First-principles data

| Formula | System | Method | Remark | Result |
|---|---|---|---|---|
| amorphous SiO₂ with a methylated surface, used as a model of SiOCH, having 2.8 Si-CH₃ and 1.4 OH per square nanometer | reaction O-H* + Ru(acac)2(CO)2 → O-Ru(acac)(CO)2* + Hacac (Ru(acac)2(CO)2 = bis(acetylacetonato)dicarbonylruthenium) at a full inhibitor layer of (dimethylamino)trimethylsilane (bound by SiMe3(NMe2) + H* → SiC3H9* + C2H7N; 0.7 per nm²), at a gas pressure of 10 Pa, in a 1.45 nm² simulation cell | transition-state theory on optB88-vdW//r2SCAN+rVV10 | not checked against measurements; from a constrained structure, not a true saddle; one patch of a glass that a learned potential made; the slab may have a lower form; the top may be a constrained point on the way into the layer; with estimated vibrations | log10 of the site-normalized net reaction rate in s⁻¹ at 150 °C, with competing channels neglected -15.3; log10 of the site-normalized net reaction rate in s⁻¹ at 250 °C, with competing channels neglected -12.8; log10 of the site-normalized net reaction rate in s⁻¹ at 350 °C, with competing channels neglected -11.3 |
| bare Ru(0001) | reaction MoCp2H2 → MoH(C5H5)2* + H* (MoCp2H2 = bis(cyclopentadienyl)dihydridomolybdenum), 1.01 nm² cell, gas at 10 Pa | transition-state theory on r2SCAN+rVV10 | this method missed its lab check on sticking probabilities; a higher saddle may lie on the way; a lower path may exist; a structure isn't fully relaxed; assumes that the H is carried off; crowded by its periodic images; the adsorbed molecule has a nearly broken bond; with estimated vibrations | log10 of the site-normalized net reaction rate in s⁻¹ at 150 °C, with competing channels neglected -7.1; log10 of the site-normalized net reaction rate in s⁻¹ at 250 °C, with competing channels neglected -3.2; log10 of the site-normalized net reaction rate in s⁻¹ at 350 °C, with competing channels neglected -0.6; log10 of the site-normalized net reaction rate in s⁻¹ at 450 °C, with competing channels neglected 1.3 |
| amorphous Si3N4 with 4.3 NH2 and 4.3 NH per nm² | reaction N-H* + MoO2Cl2 → N-MoO2Cl* + HCl at a full inhibitor layer of butanoic acid (bound by nPrCOOH + NH2* → C4H7O2* + NH3; 4.3 per nm²), less one molecule per cell,, 1.16 nm² cell, gas at 10 Pa | transition-state theory on r2SCAN+rVV10 | not checked against measurements; its edge-sharing tetrahedra may be unusually reactive; one patch of a glass that a learned potential made; the slab has a lower form; with estimated vibrations | log10 of the site-normalized net reaction rate in s⁻¹ at 250 °C, with competing channels neglected -5.5; log10 of the site-normalized net reaction rate in s⁻¹ at 400 °C, with competing channels neglected -4.4; log10 of the site-normalized net reaction rate in s⁻¹ at 550 °C, with competing channels neglected -3.7 |
| bare (110) face of molybdenum | reaction [C4H9S]* + Hf(NMe2)4 → NMe2* + [C4H9S]Hf(NMe2)3 (Hf(NMe2)4 = tetrakis(dimethylamido)hafnium) at a full inhibitor layer of butanethiol (bound by BuSH → C4H9S* + ½ H2; 5.9 per nm²), less one molecule per cell,, at a gas pressure of 10 Pa, in a 1.54 nm² simulation cell | transition-state theory on optB88-vdW//r2SCAN+rVV10 | not checked against measurements; from a constrained structure, not a true saddle; the final products' energy is unknown; with estimated vibrations | log10 of the site-normalized net reaction rate in s⁻¹ at 150 °C, with competing channels neglected -58.5; log10 of the site-normalized net reaction rate in s⁻¹ at 250 °C, with competing channels neglected -48.5; log10 of the site-normalized net reaction rate in s⁻¹ at 350 °C, with competing channels neglected -41.7 |